DFT results

Calculations on a missing Y atom in YSi (Cmcm) with RPBE (remark: the same calculation in r2SCAN missed its lab check on diffusion in compounds) yield an a-axis diffusion barrier of 2.04 eV, a sum of defect formation energy and migration barrier along a, stoichiometric crystal at 300 °C of 3.96 eV, a migration energy Em (∥ c) of 2.04 eV and an activation energy for diffusion along c (formation + migration), stoichiometric crystal at 300 °C of 3.96 eV.